Calculated properties

CoSrAsO₆ (112̄0) in P312, 9.7 Å thick | r2SCAN meta-GGA | conduction band minimum below the vacuum level 6.54 eV
sodium nickelate (100) in Pmmn, 5.6 Å thick | r2SCAN+rVV10 | conduction band minimum below the vacuum level 4.19 eV
Cd₅S₂SeTe₂ (010) in Cm, 8.7 Å thick | HISS+SOC | conduction band minimum below the vacuum level 3.77 eV
lutetium tantalate (110) in C2/m, 11.3 Å thick | r2SCAN meta-GGA | conduction band minimum below the vacuum level 2.27 eV
CaLi₂I₄ (110) in C2/m, 17.3 Å thick | LAK | conduction band minimum below the vacuum level 2.43 eV
NbRhO₄ (001) in P2/c, 12.8 Å thick | HSE06 hybrid DFT | conduction band minimum below the vacuum level 5.01 eV
SnSi₃ (100) in Pmmn, slab thickness 12.1 Å, H-passivated | HSE06 hybrid DFT | conduction band minimum below the vacuum level 3.37 eV
RhTeBr in P3m1, ultrathin sheet, 1L | MGGAC (remark: doubtful) | conduction band minimum below the vacuum level 4.16 eV
Hg₂SeTe (110) in Pmn2₁, 12.0 Å thick | TASK | conduction band minimum below the vacuum level 3.76 eV
HgCdSe₂ (010) in Cm, 10.8 Å thick | r2SCAN meta-GGA | conduction band minimum below the vacuum level 4.66 eV
RbGdTe4 in P4/nbm, (100) surface, 10.1 Å film | r2SCAN meta-GGA | conduction band minimum below the vacuum level 3.68 eV
Ga₂InN₂As (112̄0) in P3m1, 5.3 Å thick | DFT (PBEsol) | conduction band minimum below the vacuum level 4.57 eV
Cu₂NaKTe₂ (112̄0) in P3̄m1, 4.4 Å thick | HISS | conduction band minimum below the vacuum level 1.88 eV
TiLu₂O₅ (001) in Cmcm, 10.3 Å thick | HSE06 hybrid DFT | conduction band minimum below the vacuum level 1.07 eV
rhodium sesquioxide(II), (100) surface plane, 7.2 Å thick | rev-vdW-DF2 | conduction band minimum below the vacuum level 4.50 eV
Li2TeCl6 in P-31m, sheet, 1 layer | rVV10 | conduction band minimum below the vacuum level 4.74 eV
CsClF₆ (112̄0) in R3̄m, 11.4 Å thick | PBEsol+D3 | conduction band minimum below the vacuum level 4.60 eV
Hg₅BeTe₆ (010) in Cm, 6.7 Å thick | DFT-LDA | conduction band minimum below the vacuum level 4.24 eV
ZrBaN₂ (100) in P4/nmm, 8.3 Å thick | DFT-LDA | conduction band minimum below the vacuum level 1.58 eV
KCsO (001) in C2/m, 20.3 Å thick | r2SCAN meta-GGA | conduction band minimum below the vacuum level 0.84 eV
Sn₂Pb₂SeTe₃ (100) in C2/m, 14.5 Å thick | DFT (PBEsol) | conduction band minimum below the vacuum level 4.27 eV
trigonal lithium hexafluorozirconate (101̄1), 6.3 Å thick | HISS | conduction band minimum below the vacuum level 2.25 eV
Na₂K₃I₅ (010) in Immm, 6.8 Å thick | DFT (PBEsol) | conduction band minimum below the vacuum level 1.89 eV
zirconium germanate (101) in I4₁/a, 4.4 Å thick | DFT (PBEsol) | conduction band minimum below the vacuum level 3.77 eV
TlYGeBr₆ (112̄0) in P312, 3.6 Å thick | r2SCAN meta-GGA (remark: doubtful: the cell's symmetry or starting geometry may have kept it from a lower structure) | conduction band minimum below the vacuum level 3.85 eV
InGa4As2Sb3 in I-4m2, (100) surface, 8.5 Å film | HSE06 hybrid DFT | conduction band minimum below the vacuum level 3.92 eV
CdCa₂Sb₂ (010) in Pnma, 4.6 Å thick | HSE06 hybrid DFT | conduction band minimum below the vacuum level 3.14 eV
potassium tantalum oxide (112̄0) in R3̄, 8.1 Å thick | r2SCAN meta-GGA | conduction band minimum below the vacuum level 2.08 eV
SnGeSeTe (010) in R3m, 8.3 Å thick | HISS | conduction band minimum below the vacuum level 3.94 eV
MnY₂AsO₈ (100) in I4̄m2, 3.5 Å thick | optPBE-vdW | conduction band minimum below the vacuum level 4.65 eV
PbLiCsSe₂ (110) in C2/m, 8.6 Å thick | HSE03+SOC | conduction band minimum below the vacuum level 2.02 eV
copper sulphate (101) in P4̄2c, 7.9 Å thick | r2SCAN meta-GGA | conduction band minimum below the vacuum level 6.76 eV